First-principles data

* Co₃Zr/a-ZrO₂: r²SCAN with HSE06 band edges (remark: a learned potential made the glass; doubtful) hole injection barrier 3.897 eV
* In₀.₁₈₇₅Ga₀.₈₁₂₅Sb/GaSb on a (001) GaSb substrate: HSE06 with spin–orbit coupling conduction band step from In₀.₁₈₇₅Ga₀.₈₁₂₅Sb to GaSb 0.099 eV, valence band step from GaSb to In₀.₁₈₇₅Ga₀.₈₁₂₅Sb 0.065 eV, computed band gap of In₀.₁₈₇₅Ga₀.₈₁₂₅Sb 0.425 eV, computed band gap of GaSb 0.589 eV
* In(101) coating on Hf-terminated SrHfO₃(010): r²SCAN+rVV10 with HSE06 band edges electron injection barrier 2.06 eV
* largely disordered SrTl/a-HfO₂, with 4.5 interfacial O atoms per nm²: r2SCAN (remark: a learned potential made the glass) work function Φ of the detached electrode 2.966 eV
* 2L-Nb₂CuSe₄: r²SCAN+rVV10 kn 73.4 GPa/nm, ks 10.6 GPa/nm, z_min(upper-layer nuclei) − z_max(lower-layer nuclei) 3.148 Å
* R-3m NaTmS2(10-14) on P-3m1 BaMg2Sb2(0001): r²SCAN+rVV10 with HSE06 band edges (remark: 4f levels left out) valence band step from BaMg₂Sb₂ to NaTmS₂ -2.20 eV, conduction band step from BaMg₂Sb₂ to NaTmS₂ -0.20 eV
* Ti₃Pt/GaSb(110) interface: r2SCAN interface energy E_int 0.41 J/m²
* crystalline NbTc/a-HfO₂, with 7 interfacial O atoms per nm²: r2SCAN (remark: a learned potential made the glass; this method failed its lab check) WF_eff 4.308 eV
* TiB2 on InGaAs2(001): r2SCAN interface energy E_int 2.20 J/m²
* TiN(100) (Fm3̄m)/CaF₂(110) (Fm3̄m) interface: r²SCAN+rVV10 shortest interatomic distance across the interface 2.12 Å, interfacial dipole shift 1.36 eV
* Ir(001) on ScN(001) (rock salt structure): r²SCAN+rVV10 (remark: this method failed its lab check) reversible work per unit area to separate the interface into two free surfaces 2.30 J/m², work of adhesion Wad (at most 2γ_metal) 2.30 J/m², angle of contact 111 °
* SrTiO₃(100) (Pm3̄m)/MoSe₂(0001) (P6₃/mmc) interface: r²SCAN+rVV10 work per unit area to separate the interface into two free surfaces 0.52 J/m², shortest interatomic distance across the interface 2.92 Å, interfacial dipole shift 0.29 eV
* SnS₂/WS₂ van der Waals heterostructure: r²SCAN+rVV10 with HSE06 band edges (remark: this method failed a lab check: barrier for holes) valence band step from SnS₂ to WS₂ 1.521 eV
* Al/6H-SiC(0001̄) interface: r²SCAN with HSE06 band edges (remark: this method failed its lab check) electron injection barrier 1.95 eV, hole injection barrier 0.96 eV; vs measured: Al on SiC (6H): Schottky barrier for electrons = 0.89 eV (300 K, n-type, C face, I-V), Schottky barrier for holes = 1.36 eV (p-type, photoresponse)
* Pt(110) (Fm3̄m)/Ca₃BiN(110) (Pm3̄m) interface: r²SCAN+rVV10 (remark: this method failed a lab check: work of separation) work per unit area to separate the interface into two free surfaces 2.65 J/m²
* Imma Zn2SnO4(001) [spinel (100)] on P63cm YInO3(10-10): r²SCAN+rVV10 work per unit area to separate the interface into two free surfaces 1.73 J/m², shortest interatomic distance across the interface 1.94 Å, interfacial dipole shift 0.13 eV
* InGaSb₂(112) (P4̄m2) [zincblende (110)] contacted by Th(110) (Fm3̄m): r²SCAN+rVV10 with HSE06 band edges (remark: this method failed a lab check: a barrier's change between two metals on one substrate) electron injection barrier -0.03 eV, hole injection barrier 0.14 eV
* GeO₂(101̄0) (P3₁21)/Au(111) (Fm3̄m) interface: r²SCAN+rVV10 (remark: this method missed its lab check) zero-frequency relative permittivity of the film in the normal direction 6.44
* P-6m2 NbN(10-10) on Cmcm Sr2Ta2O7(010): r²SCAN+rVV10 (remark: this method failed a lab check: work of separation) work per unit area to separate the interface into two free surfaces 0.72 J/m²
* AgScSe₂(101̄2) (P3̄m1) contacted by Nb₂C(100) (Pnma): r²SCAN+rVV10 with HSE06 band edges (remark: this method failed a lab check: a barrier's change between two metals on one substrate) electron injection barrier 0.44 eV, hole injection barrier 0.92 eV
* ThGe(100) (Fm3̄m)/CdS(101̄0) (P6₃mc) interface: r²SCAN+rVV10 shortest interatomic distance across the interface 2.65 Å, interfacial dipole shift -0.83 eV
* Zr₃Ir/AlGaN₂(0001) interface: r2SCAN interface energy E_int -1.11 J/m²
* P63cm GdInO3(10-10) on P212121 KAs(001): r²SCAN+rVV10 work per unit area to separate the interface into two free surfaces 0.93 J/m², shortest interatomic distance across the interface 2.50 Å, interfacial dipole shift 1.83 eV
* TeO₂(100) (P4₁2₁2)/Cu(111) (Fm3̄m) interface: r²SCAN+rVV10 (remark: an idealized interface; this method failed its lab check) static (relaxed-ion) inverse interfacial capacitance -1.0 m²/F, relaxed-ion interfacial contribution to the equivalent oxide thickness -0.4 Å